Within PBEsol, Si,C-codoped wurtzite Al0.75Sc0.25N with 4.17% of the cation sites occupied by Si and 4.17% of the anion sites by C (cell and ions relaxed to zero stress, single Al34Sc12Si2C2N46 SQS cell) is found to have a piezoelectrically stiffened longitudinal sound velocity along the c axis of 8.99 km/s.

thin melt-quenched Ta cap on face-centered cubic Cu(111) (overlayer of 26 atoms/nm², configurational average (n = 2), 89 Å² surface supercell) was studied in PBEsol + Boltzmann transport (remark: the same calculation in r2SCAN missed its lab check; a learned potential made the layer; so thin a layer can crystallize, which makes the result depend on the cell), where its 1 − p, with p the Fuchs specularity parameter (0 for specular reflection) equals 0.867 and its thickness-normalized surface resistivity contribution, Δρ·t per surface, thick film equals 10.01 μΩ cm nm.

An O atom (neighbours Ga at 1.91 Å (which has 3 O), Zn at 1.95 Å (3 O), Zn at 1.97 Å (4 O), In at 2.35 Å (5 O); 2.85 Å from the defect) at an O vacancy (charge +1; the missing O was bonded to 1 In, 2 Ga and 1 Zn; nearest metals Ga at 1.9 Å, Ga at 2.1 Å, In at 2.3 Å, Zn at 2.5 Å and Ga at 2.9 Å) in low-density non-crystalline InGaZnO4 (mass density 4.75 g/cm³) was studied in r2SCAN (remark: not checked against measurements; a learned potential made the glass; this form is never the stable one in HSE06), where its contact hyperfine parameter for O-17 equals -96.0 MHz, its smallest-magnitude principal component of the oxygen-17 hyperfine interaction equals -89.0 MHz, its ¹⁷O hyperfine principal value (intermediate in magnitude) equals -89.0 MHz and its ¹⁷O hyperfine tensor eigenvalue of greatest magnitude equals -111 MHz.

Within r²SCAN ΔSCF, a Zn atom (neighbours O at 1.84, 1.91 and 1.95 Å; nearest metal Zn at 2.90 Å; 2.45 Å from the defect) at an O vacancy (charge +2; the missing O was bonded to 1 In, 1 Ga and 1 Zn; nearest metals Ga at 2.3 Å, Zn at 2.4 Å, In at 2.5 Å, Ga at 2.7 Å and Zn at 3.2 Å) in amorphous multicomponent oxide with In, Ga and Zn cations in a mole ratio of 1:3:6 (remark: not checked against measurements; a learned potential made the glass; without the cell's charged background, about 0.2 eV higher per unit of positive charge) is found to have a core-electron binding energy shift ΔCEBE of Zn 2p from the Zn mean in the defect-free film of 0.71 eV.